fluorinated rutile SnO2(110), with 9.3 F per nm², reaction Sn* + 4 F* + 3 SiI4(g) → Sn vacancy + SnFI3(g) + 3 SiFI3(g) at a top Sn atom (originally bonded to 5 O and 1 F), 1.29 nm² cell by rev-vdW-DF2//r2SCAN+rVV10 (remark: r2SCAN+rVV10 missed its lab check on which materials etch; sensitive to the slab's thickness) -> overall energy of reaction per atom etched 1.20 eV